Computed values

Crystal; Case; Method; Bond length C-C (at the defect) [Å]; Net spin moment [μB]
beta-carborundum; carbon interstitial, 3C polytype, charge +2, D2d symmetry; r²SCAN; 1.264; 0